Simulation summary

According to LAK on r2SCAN geometries, an H on metal at an O vacancy holding one H (charge +1) in amorphous InGaZnO4 (remark: such values missed their lab check, which had only other elements; a learned potential made the glass; some sites aren't minima in HSE06; some sites include a lasting rearrangement of the glass) has a ²H quadrupole coupling e²qQ/h (C_Q), average magnitude over 48 sites of 0.058 MHz, a min abs(C_Q) for ²H over 48 sites of 0.027 MHz, a ²H C_Q magnitude (max. of 48 sites) of 0.080 MHz, a ²H C_Q magnitude std. dev. (1σ, 48 sites) of 0.014 MHz, a size of the quadrupole coupling C_Q of ²H (mean over the 4 sites where it's bonded to 1 Ga) of 0.075 MHz and a size of the quadrupole coupling C_Q of ²H (mean over the 8 sites where it's bonded to 1 Ga and 1 Zn) of 0.065 MHz.
According to HSE06 on r2SCAN geometries, an H on metal at interstitial H (charge -1) in amorphous In-Ga-Zn-O (In:Ga:Zn = 1:3:6) (remark: such values missed their lab check, which had only other elements; a learned potential made the glass; some sites include a lasting rearrangement of the glass; most sites probably have a lower form) has a ²H quadrupole coupling e²qQ/h (C_Q), average magnitude over 16 sites of 0.067 MHz, a min abs(C_Q) for ²H over 16 sites of 0.048 MHz, a ²H C_Q magnitude (max. of 16 sites) of 0.078 MHz, a ²H C_Q magnitude std. dev. (1σ, 16 sites) of 0.011 MHz, a size of the quadrupole coupling C_Q of ²H (mean over the 4 sites where it's bonded to 1 Ga and 1 Zn) of 0.064 MHz and a size of the quadrupole coupling C_Q of ²H (mean over the 6 sites where it's bonded to 2 Zn) of 0.062 MHz.
At the HSE06 on r2SCAN geometries level, an H on metal at an O vacancy holding two H (charge 0) in amorphous In-Ga-Zn-O (In:Ga:Zn = 3:1:2) (remark: such values missed their lab check, which had only other elements; a learned potential made the glass; some sites include a lasting rearrangement of the glass) shows a ²H quadrupole coupling e²qQ/h (C_Q), average magnitude over 10 sites of 0.061 MHz, a min abs(C_Q) for ²H over 10 sites of 0.038 MHz, a ²H C_Q magnitude (max. of 10 sites) of 0.091 MHz and a ²H C_Q magnitude std. dev. (1σ, 10 sites) of 0.015 MHz.
According to HSE06 on r2SCAN geometries, an H on metal at an O vacancy holding two H (charge 0) in amorphous In-Zn mixed oxide with a molar In-to-Zn ratio of 1:5 (remark: such values missed their lab check, which had only other elements; a learned potential made the glass) has a ²H quadrupole coupling e²qQ/h (C_Q), average magnitude over 4 sites of 0.066 MHz, a min abs(C_Q) for ²H over 4 sites of 0.054 MHz, a ²H C_Q magnitude (max. of 4 sites) of 0.088 MHz and a ²H C_Q magnitude std. dev. (1σ, 4 sites) of 0.015 MHz.
At the HSE06 on r2SCAN geometries level, an H on metal at an O vacancy holding one H (charge +1) in amorphous In-Ga-Zn-O (In:Ga:Zn = 5:1:3) (remark: such values missed their lab check, which had only other elements; a learned potential made the glass; some sites aren't minima in HSE06; some sites include a lasting rearrangement of the glass) shows a ²H quadrupole coupling e²qQ/h (C_Q), average magnitude over 12 sites of 0.055 MHz, a min abs(C_Q) for ²H over 12 sites of 0.040 MHz, a ²H C_Q magnitude (max. of 12 sites) of 0.068 MHz and a ²H C_Q magnitude std. dev. (1σ, 12 sites) of 0.009 MHz.
At the HSE06 on r2SCAN geometries level, a hydroxyl's H at interstitial H (charge -1; with two electrons trapped on metals) in amorphous In-Ga-Zn-O (In:Ga:Zn = 2:1:2) (remark: such values missed their lab check, which had only other elements; a learned potential made the glass; most sites may ionize in a larger cell; some sites aren't minima in HSE06; most sites include a lasting rearrangement of the glass; most sites are probably less stable than at charge +1) shows a site-averaged ²H NMR quadrupolar coupling magnitude C_Q (3 sites whose oxygen is bonded to 1 indium and 2 zinc neighbours) of 0.241 MHz.
At the r²SCAN level, a hydroxyl's H at interstitial H (charge +1) in amorphous In-Ga-Zn-O (In:Ga:Zn = 4:2:3) (remark: such values missed their lab check, which had only other elements; a learned potential made the glass; some sites aren't minima in HSE06; some sites include a lasting rearrangement of the glass) shows a site-averaged ²H NMR quadrupolar coupling magnitude C_Q (6 sites whose oxygen is bonded to 1 indium and 2 zinc neighbours) of 0.249 MHz.
At the LAK on r2SCAN geometries level, a hydroxyl's H at interstitial H (charge -1; with two electrons trapped on metals) in amorphous In-Ga-Zn oxide (In:Ga:Zn = 1:2:1) (remark: such values missed their lab check, which had only other elements; a learned potential made the glass; some sites may ionize in a larger cell; most sites include a lasting rearrangement of the glass; most sites are probably less stable than at charge +1) shows a ²H quadrupole coupling e²qQ/h (C_Q), average magnitude over 16 sites of 0.240 MHz, a min abs(C_Q) for ²H over 16 sites of 0.168 MHz, a ²H C_Q magnitude (max. of 16 sites) of 0.303 MHz, a ²H C_Q magnitude std. dev. (1σ, 16 sites) of 0.053 MHz, a site-averaged ²H NMR quadrupolar coupling magnitude C_Q (3 sites whose oxygen is bonded to 1 gallium and 1 zinc neighbours) of 0.248 MHz and a site-averaged ²H NMR quadrupolar coupling magnitude C_Q (5 sites whose oxygen is bonded to 1 indium and 1 gallium neighbours) of 0.217 MHz.
At the r²SCAN level, a hydroxyl's H at interstitial H (charge +1) in glassy In₂O₃ (remark: such values missed their lab check, which had only other elements; a learned potential made the glass; some sites aren't minima in HSE06; some sites include a lasting rearrangement of the glass) shows a ²H quadrupole coupling e²qQ/h (C_Q), average magnitude over 16 sites of 0.239 MHz, a min abs(C_Q) for ²H over 16 sites of 0.108 MHz, a ²H C_Q magnitude (max. of 16 sites) of 0.298 MHz, a ²H C_Q magnitude std. dev. (1σ, 16 sites) of 0.050 MHz, a size of the quadrupole coupling C_Q of ²H (mean over the 4 sites where its O is bonded to 2 In) of 0.234 MHz and a size of the quadrupole coupling C_Q of ²H (mean over the 11 sites where its O is bonded to 3 In) of 0.237 MHz.
According to r²SCAN, an H on metal at an O vacancy holding one H (charge -1; with two electrons trapped on metals) in amorphous In-Ga oxide (In:Ga = 1:1) (remark: such values missed their lab check, which had only other elements; a learned potential made the glass; some sites may ionize in a larger cell; most sites are probably less stable than at charge +1) has a ²H quadrupole coupling e²qQ/h (C_Q), average magnitude over 10 sites of 0.071 MHz, a min abs(C_Q) for ²H over 10 sites of 0.048 MHz, a ²H C_Q magnitude (max. of 10 sites) of 0.093 MHz and a ²H C_Q magnitude std. dev. (1σ, 10 sites) of 0.014 MHz.
At the r²SCAN level, an H on metal at interstitial H (charge -1) in amorphous Ga-Zn mixed oxide with a molar Ga-to-Zn ratio of 2:1 (remark: such values missed their lab check, which had only other elements; a learned potential made the glass; most sites include a lasting rearrangement of the glass; most sites probably have a lower form) shows a ²H quadrupole coupling e²qQ/h (C_Q), average magnitude over 6 sites of 0.067 MHz, a min abs(C_Q) for ²H over 6 sites of 0.047 MHz, a ²H C_Q magnitude (max. of 6 sites) of 0.087 MHz and a ²H C_Q magnitude std. dev. (1σ, 6 sites) of 0.016 MHz.
At the HSE06 on r2SCAN geometries level, an H on metal at an O vacancy holding one H (charge -1; with two electrons trapped on metals) in glassy Ga₂O₃ (remark: such values missed their lab check, which had only other elements; a learned potential made the glass; some sites include a lasting rearrangement of the glass; most sites are probably less stable than at charge +1) shows a ²H quadrupole coupling e²qQ/h (C_Q), average magnitude over 12 sites of 0.079 MHz, a min abs(C_Q) for ²H over 12 sites of 0.060 MHz, a ²H C_Q magnitude (max. of 12 sites) of 0.103 MHz, a ²H C_Q magnitude std. dev. (1σ, 12 sites) of 0.013 MHz, a size of the quadrupole coupling C_Q of ²H (mean over the 4 sites where it's bonded to 1 Ga) of 0.081 MHz and a size of the quadrupole coupling C_Q of ²H (mean over the 8 sites where it's bonded to 2 Ga) of 0.078 MHz.